- HfSiAs (space group P4/nmm, no. 129): DFT-r2SCAN theoretical density 8.82 g/cc, E_compound − E_competing phases 21 meV per atom, E_coh per atom 5.38 eV per atom, D(EF) 0.30 per eV per atom
- Sc5Ni2Ga5 (space group C2/m): DFT-r2SCAN theoretical density 5.51 g/cc, E_compound − E_competing phases 34 meV per atom, E_coh per atom 4.29 eV per atom, D(EF) 0.71 per eV per atom
- CoMnO3 (space group R-3): DFT-r2SCAN theoretical density 5.68 g/cc, E_compound − E_competing phases -2 meV per atom, E_coh per atom 5.03 eV per atom
- RuGe2 (space group Cmce, no. 64): DFT-r2SCAN theoretical density 8.60 g/cc, E_compound − E_competing phases 122 meV per atom, E_coh per atom 4.83 eV per atom, D(EF) 0.11 per eV per atom
- CeSiO (space group R-3m, no. 166): DFT-r2SCAN theoretical density 5.47 g/cc, E_compound − E_competing phases 25 meV per atom, E_coh per atom 6.08 eV per atom, D(EF) 0.41 per eV per atom
- SbF5 (space group C2/c, no. 15): rev-vdW-DF2 theoretical density 4.06 g/cc
- palmierite-type Ba3V2O8: DFT-r2SCAN theoretical density 5.16 g/cc, E_compound − E_competing phases -141 meV per atom, E_coh per atom 6.07 eV per atom [experiment: density 5.14 g/cm³ (hexagonal, 298 K)]
- ordered Ba0.875Ca0.125O2 (space group Cm, no. 8): DFT-PBEsol theoretical density 5.49 g/cc, E_compound − E_competing phases 24 meV per atom
- LiMg6CrO8 (space group P4/mmm, no. 123): DFT-HSE06 theoretical density 3.83 g/cc, E_compound − E_competing phases 40 meV per atom
- SrCu4F12 (space group Immm, no. 71): r2SCAN+U theoretical density 4.27 g/cc, E_compound − E_competing phases 28 meV per atom, D(EF) 0.07 per eV per atom
- BiAsS3 (space group Pnma, no. 62): r2SCAN+rVV10 theoretical density 5.09 g/cc, E_compound − E_competing phases 45 meV per atom, E_coh per atom 3.24 eV per atom
- HfTi6N7 (space group R-3, no. 148): DFT-r2SCAN theoretical density 6.80 g/cc, E_compound − E_competing phases 15 meV per atom, E_coh per atom 6.78 eV per atom, D(EF) 0.32 per eV per atom
- Li2BaBi2 (space group P4/nmm, no. 129): r2SCAN+rVV10 theoretical density 6.79 g/cc, E_compound − E_competing phases -22 meV per atom, E_coh per atom 2.95 eV per atom, D(EF) 0.39 per eV per atom
- CaMn8O16 (space group Pc, no. 7): r2SCAN+U theoretical density 4.51 g/cc, E_compound − E_competing phases 11 meV per atom
- TiWSi (space group P-62m, no. 189), spin polarization neglected: DFT-r2SCAN theoretical density 9.59 g/cc, E_coh per atom 6.26 eV per atom, D(EF) 0.822 per eV per atom
- Ta8Mn (space group I4/mmm): DFT-r2SCAN theoretical density 15.85 g/cc, E_compound − E_competing phases 62 meV per atom, E_coh per atom 7.41 eV per atom, D(EF) 1.10 per eV per atom
- PtSnO4 (space group P2/m): DFT-r2SCAN theoretical density 9.10 g/cc, E_compound − E_competing phases 27 meV per atom, E_coh per atom 4.60 eV per atom
- Ra3Se2O9 (space group P63/mmc): DFT-r2SCAN theoretical density 7.68 g/cc, E_compound − E_competing phases 113 meV per atom, E_coh per atom 4.31 eV per atom
- La2NiS (space group R-3m, no. 166): r2SCAN+rVV10 theoretical density 6.01 g/cc, E_compound − E_competing phases 142 meV per atom, E_coh per atom 5.33 eV per atom, D(EF) 0.41 per eV per atom
- Ni5O6 (space group C2/m, no. 12): DFT-r2SCAN theoretical density 6.21 g/cc, E_compound − E_competing phases 44 meV per atom, E_coh per atom 4.77 eV per atom
- Y2HfCu4Ge4 (space group Immm): DFT-r2SCAN theoretical density 8.13 g/cc, E_compound − E_competing phases 34 meV per atom, E_coh per atom 4.74 eV per atom, D(EF) 0.25 per eV per atom
- rhombohedral Ca3SiO5: DFT-r2SCAN theoretical density 3.09 g/cc, E_compound − E_competing phases 52 meV per atom, E_coh per atom 6.04 eV per atom [experiment: density 3.02 g/cm³ (hatrurite)]
- Bi3Se2 (space group R-3m, no. 166): r2SCAN+rVV10 theoretical density 8.69 g/cc, E_compound − E_competing phases 76 meV per atom, E_coh per atom 2.83 eV per atom, D(EF) 0.53 per eV per atom
- Sr3La(CN2)2F5 (space group P1): r2SCAN+rVV10 theoretical density 3.93 g/cc, E_compound − E_competing phases 103 meV per atom, E_coh per atom 5.81 eV per atom